Simulation summary

Calculations on Pca2₁ HfO2 with 3.12% Mg on cation sites, compensated by vacancies on 1.56% of O sites ((111) film, -3% biaxial strain, Hf31MgO63 SQS cell, homogeneous polarization switching via the tetragonal phase) with PBEsol (remark: not checked against measurements) yield an energy barrier to polarisation reversal, ΔEb of 35.7 meV per formula unit, a ΔE(reversed − initial), same dopant site occupancy of 12.8 meV per formula unit and a spontaneous polarisation along c, taken as half the switched charge of 54.5 μC/cm².
With PBEsol with a finer k-mesh on r²SCAN+rVV10 geometries, we obtain for the short-circuited TiB2/wz-GaN/TiB2 heterostructure (Ti-terminated electrodes, all layers (0001)-oriented) (8 cation planes in the film, lattice mismatch taken up by straining the AlB2-type TiB2, sharp-interface monodomain model) (remark: the same calculation in HSE06 missed its lab check; the electrode is strained by up to 5.2%; carriers spilled into the film in r2SCAN+rVV10, so barriers and fields reflect a pinned band edge, not the interface; in GaN, electron barriers came out too high and hole barriers too low) an n-type Schottky barrier with polarisation pointing away from the interface of -0.17 eV, an electron Schottky barrier height with polarization pointing toward the interface of 0.71 eV, a hole SBH at the interface on the tail side of the polarization vector of 2.06 eV and a hole barrier height for polarization directed toward the interface of 1.18 eV.
With r²SCAN with HSE06 band edges, we obtain for Ga on Zr's site in HfZrO4 in P-1 (an ordered alloy) (remark: a charge may not be stable; the carriers may be the host's own; the host's gap may be too narrow; the carriers probably lie mostly on the host's atoms; this method missed its lab check) a transition level ε(-1/-2) measured from the VBM of 5.25 eV and a transition level ε(-1/-2) measured down from the CBM of 0.12 eV.
With r²SCAN + Boltzmann transport, we obtain for Rh2Si in No. 62 (remark: this method missed its lab check; the mean free path is too short for Boltzmann transport to be reliable) a ρph along the a axis at 373 K of 74.8 uOhm cm, an electrical resistivity due to phonon scattering at 373 K, current along b of 80.3 uOhm cm, a ρc(373 K), phonon-limited of 53.0 uOhm cm and an average electrical resistivity over crystal directions at 373 K, phonon scattering only of 67.1 uOhm cm.
Calculations on O-site P (P_O) in α-quartz silica in No. 154 (charge +1, spin 1, about C1 symmetry, nucleus: O with 2 Si at 1.61 to 1.62 Å, 3.25 Å from the atom with the most spin) with HSE06 (remark: the ground state is unsure) yield a ¹⁷O A-tensor eigenvalue of smallest magnitude of -3.97 MHz, an intermediate-magnitude principal value of the ¹⁷O hyperfine tensor of -4.01 MHz, a ¹⁷O HFC principal value Aii (greatest in magnitude) of -8.21 MHz and an A_iso^core(¹⁷O) of 0.90 MHz.
With r2SCAN, we obtain for orthorhombic HfO2 (Pbcn, nonpolar) doped with 12.5 cation% Nb and 6.25 anion% N (σ = 0, single SQS configuration, Hf28Nb4O60N4) (remark: not checked against measurements) an energy above the polar orthorhombic phase (Pca2_1) of 8.7 meV per formula unit.
With HSE06, we obtain for substitutional Zr (Zr_Si) in Si (silicon) (μi = μi(pure element) for every species) (remark: a hybrid suits this metal reservoir poorly; not checked against measurements) an E_form (EF at midgap) of 2.10 eV, a preferred defect charge q with the electron chemical potential at mid-gap of 0.00 e and a formation energy E_f of the defect with charge 0 for a Fermi level at the top of the valence band of 2.10 eV.
Calculations on C6H6 adsorbed on Si-terminated C54 TiSi2(111) with 18.4 × 10¹⁴ atoms/cm² of predeposited Si (surface cell area 1.36 nm²) with rev-vdW-DF2 (remark: the surface itself rearranges; the layer rearranges into a lower form than its reference; an adsorbed state may be short-lived; the layer is metastable) yield a shortest C-Si distance (adsorbate C, surface Si) of 1.95 Å and a length of the longest C-C bond within the adsorbed species of 1.50 Å.
Calculations on an isolated pair of neutral Co and Bi atoms (lowest electronic state found, positive if the Bi end is positive) with scalar-relativistic r²SCAN yield a dipole moment at a separation of 0.8 Å of -1.49 D, a dipole moment at a separation of 0.9 Å of -0.06 D, a dipole moment at a separation of 1 Å of -0.02 D, a dipole moment at a separation of 1.1 Å of 0.57 D, a dipole moment at a separation of 1.2 Å of 0.07 D and a dipole moment at a separation of 1.3 Å of 0.26 D.
With r2SCAN, we obtain for SrIrGe3 in I4mm (r2SCAN structure) a resistivity–mean free path product for transport along a, constant-λ approximation of 24.3 ×10⁻¹⁶ Ω m², a product of bulk resistivity and electron mean free path for current along c, with constant mean free path of 14.3 ×10⁻¹⁶ Ω m² and a ρλ product (constant mean free path, from the direction-averaged conductivity) of 19.7 ×10⁻¹⁶ Ω m².
With r2SCAN, we obtain for an O atom (bonded to 1 In and 2 Zn; 3.07 Å from the defect) at interstitial H (charge -1; as H on metal; nearest metals Zn at 1.6 Å, Zn at 2.0 Å, Zn at 2.6 Å, Ga at 3.1 Å and Ga at 3.2 Å) in a-InGaZnO4 at a low density of 5.53 g/cm³ (remark: not checked against measurements; a learned potential made the glass; usually not the lowest form at this charge; without the cell's charged background, about 0.2 eV higher per unit of positive charge; with the core hole its sign may differ) an initial-state contribution to the O 1s binding energy shift from the average over O atoms in the defect-free film of -0.57 eV and an initial-state O 1s core-level binding energy shift relative to the same atom in the defect-free structure of -0.62 eV.
With harmonic transition-state theory on RPBE//rev-vdW-DF2, we obtain for the reaction AlH(N(CH3)3)* → Al(N(CH3)3)* + H* on Al/Ni-terminated NiAl(110) a log10 kf(200 °C) in s⁻¹ of 10.3, a log10 kf(300 °C) in s⁻¹ of 10.8, a log10 kf(400 °C) in s⁻¹ of 11.2 and a base-10 logarithm of the per-site reverse rate constant in s⁻¹ at 300 °C and unit coverages of 10.9.
With r²SCAN+rVV10, we obtain for the reaction [C4H9S]* + MoOF4 → F* + [C4H9S]MoOF3* at a full inhibitor layer of butanethiol (bound by BuSH → C4H9S* + ½ H2; 5.9 per nm²), less one molecule per cell, on bare Mo(110) surface (1.54 nm² supercell) (remark: not checked against measurements; a structure isn't fully relaxed; from a constrained structure, not a true saddle; the top may be a constrained point on the way into the layer) an ETS relative to the separated reactants of -1.60 eV.
With r²SCAN+rVV10//rev-vdW-DF2, we obtain for the reaction H2* + Cl* → HCl* + H* on Ni/Si-terminated NiSi(111) (remark: not checked against measurements) an energy of reaction with all species adsorbed separately of 0.73 eV.
Calculations on O-site N (N_O) in baddeleyite (zirconia) (charge +2, spin 1/2, on the O site with 3 Zr at a mean 2.09 Å, about C1 symmetry, nucleus: Zr with 7 O at 2.07 to 2.30 Å, 3.13 Å from the atom with the most spin) with r²SCAN on HSE06 geometries yield an e²qQ/h (⁹¹Zr) of -42.6 MHz and a net unpaired spin inside the atomic Voronoi polyhedron of 0.007 electrons.
With ωB97X-D3(BJ), we obtain for gaseous MgBr2 (name: magnesium dibromide) a q_Hirshfeld(Mg) of 0.65 e and a Hirshfeld charge q(Br) per atom of -0.32 e.
Calculations on an interstitial Pt atom (Pt_i) in MgO (magnesium oxide) with HSE06 (remark: a lower state may be missing; the guest may have taken a host atom's site; spin-orbit coupling matters here, and is left out; less sure for a partly filled d or f shell; the host's gap may be too narrow; this method missed its lab check) yield a transition level ε(+4/+2) measured from the VBM of 0.76 eV and a transition level ε(+4/+2) measured down from the CBM of 5.78 eV.
Calculations on one NO molecule in a-Si4O5N2 (static geometry at the minimum-energy site of one simulation cell, centre 2.89 Å from the closest atom of the guest-free glass, closest contact N···O = 2.88 Å) with r²SCAN+rVV10 (remark: a learned potential made the glass; the search can miss sites where the gas takes an electron or reacts) yield a highest harmonic frequency of the guest (host atoms fixed) of 1970 1/cm, a 2nd highest guest harmonic frequency in the frozen-host approximation of 170 1/cm, a 3rd highest harmonic frequency of the guest (host atoms fixed) of 150 1/cm, a 4th highest harmonic eigenfrequency of the guest with the glass immobilised of 110 1/cm, a 5th highest harmonic eigenfrequency of the guest with the glass immobilised of 70 1/cm and a 6th highest harmonic eigenfrequency of the guest with the glass immobilised of 40 1/cm.
With HSE06, we obtain for a H–H defect pair (H_i–H_i) in β-silicon nitride in No. 176 (lowest-energy structure taken separately for each charge) (remark: the pair may not be bound; not checked against measurements) a relaxation volume at charge +2, Fermi level at the top of the valence band of 4.7 Å³, a relaxation volume of the defect with charge +2, electron chemical potential at the CBM of 9.1 Å³, a formation energy shift per percent of tensile biaxial (001) strain, q = +2, at EF = EV of -164 meV/% and a ∂E_form/∂ε for [100] uniaxial loading with free lateral relaxation, tensile strain positive, charge +2, Fermi energy at the VBM of -47 meV/%.
With HSE06, we obtain for O-site F (F_O) in alpha-beryllium oxide (lowest-energy structure taken separately for each charge) (remark: not checked against measurements) an algebraically smallest eigenvalue of Pij, the elastic dipole tensor, in the +1 charge state with EF at the valence-band edge (positive if the crystal expands) of 1.0 eV, a middle of the three eigenvalues of the elastic dipole P, charge state q = +1, Fermi level pinned at the VBM, P > 0 for expansion of 1.0 eV and a largest principal value of the elastic dipole tensor in charge state +1 with the Fermi level at the VBM (positive for lattice expansion) of 6.9 eV.
With B3LYP-D4/C-PCM, we obtain for the second transition state in the aqueous cleavage of the Si-O bond of Si(OH)3-OH by HF2⁻ with NH4⁺ (3 further explicit waters, etchant at 1 mol/L, its parts already together, associative path; at this point: H transfer) a r(Si–O_leaving) of 1.790 Å and a modulus of the imaginary frequency ωi of 434 1/cm.
With r²SCAN-D4//ωB97X-D3(BJ), we obtain for the gas-phase dissociative ionization e⁻ + Nb(NMe2)2 → Nb(NMe2)⁺ + NMe2 + 2 e⁻ (remark: not checked against measurements) a thermochemical threshold Eth(0 K) of 9.49 eV.
Calculations on the gas-phase reaction [InH2(SMe)]2 → 2 InH2(SMe) with a collision-limit estimate on r²SCAN-D4//PBE0-D3(BJ) (remark: not checked against measurements) yield a log10(k∞,max/s⁻¹) at 200 °C of 1.5, a log10(k∞,max/s⁻¹) at 300 °C of 4.6 and a log10(k∞,max/s⁻¹) at 400 °C of 6.8.
With r2SCAN, we obtain for Ag at the Mo(001)/TiN(001) coincidence interface (most compressed Mo site, solute density 1/0.79 nm⁻², coincidence cell 8:9, twist 45°, ε(TiN) = -0.7%, -0.7%) (remark: not checked against measurements; an idealized interface, with no sites tried inside the TiN) an E_seg vs. substitutional solute in bulk Mo (E_seg < 0: segregation favored) of -0.45 eV.
Calculations on Al/Nb co-substituted Pca2₁ Hf0.5Zr0.5O2 (Al on 12.5% of cation sites, Nb on 12.5% of cation sites) (zero stress, single Hf12Zr12Al4Nb4O64 SQS, single domain, axis 1 ∥ long axis, axis 3 ∥ P (fluorite reference)) with LDA (remark: not checked against measurements) yield a stiffness matrix element C11 of 315 GPa, a stiffness matrix element C22 of 367 GPa, a stiffness matrix element C33 of 366 GPa, a stiffness matrix element C23 of 123 GPa, a stiffness matrix element C13 of 84 GPa and a stiffness matrix element C12 of 118 GPa.
With PBE0-D3(BJ), we obtain for gaseous Pd(iPr-amd)2 (iPr-amd: N,N'-diisopropylacetamidinato) an electric dipole moment of 0.00 D, a HOMO energy level of -5.11 eV, a computed H-L gap of 4.72 eV, a ZPE correction to the electronic energy of 1285.6 kJ mol⁻¹, a standard-state entropy at 298 K of 737 J/(mol K) and a wavenumber of the strongest IR-active mode in the harmonic approximation of 1589 1/cm.
Calculations on the aqueous reaction SiF3(NHSiH3) + NH3 → SiH3(NH2) + SiF3(NH2) (undissociated molecules at 1 mol/L in pure water, no explicit solvent) with ωB97M-V/SMD//B3LYP-D4 (remark: checked against only a few measurements) yield a change in Gibbs energy on reaction at 25 °C of 0.7 kJ mol⁻¹ and an electronic reaction energy of 8.7 kJ mol⁻¹.
With RPBE//rev-vdW-DF2, we obtain for the reaction CH3C(C)C(CH2)O* → CH3C(C)C(CH)O* + H* on Ru(0001) a reaction barrier measured from the adsorbed reactant of 0.77 eV.
With ωB97M-V//ωB97X-D3(BJ), we obtain for gaseous GaCl3(C2H4) (name: trichloro(ethylene)gallium) (remark: not checked against measurements; DFT may falsely share the charge between the ion's pieces) an AIE (cation is a loosely bound fragment complex) of 9.93 eV.
Calculations on the reaction GeH4(g) → GeH3* + H* (dissociative adsorption; GeH3 goes to the C atom and H to the Si atom) at an atom of a step's edge and the lower terrace's nearest (bare C and bare Si) on stepped (0001) surface of 4H-SiC (bilayer step height), all other surface sites capped by H (2.62 nm² surface cell) with r²SCAN+rVV10 (remark: not checked against measurements) yield an E_ads of the unreacted molecule (negative = bound) of -0.22 eV and an energy of the product relative to the separated reactants of -3.08 eV.
With PBE0-D3(BJ)//ωB97X-D3(BJ), we obtain for the Cl-loss channel forming ScClI⁻ in DEA to gaseous ScCl2I (remark: not checked against measurements) a thermochemical threshold Eth(0 K) of 3.55 eV.
Calculations on rock salt Al0.75Sc0.25N with compensating vacancies on 4.17% of the cation sites and compensating vacancies on 4.17% of the N sites (σ = 0, single SQS configuration, Al34Sc12N46) with r²SCAN+rVV10 (remark: the same calculation in HSE06 missed its lab check) yield a computed band gap Eg (counting any defect levels) of 1.97 eV.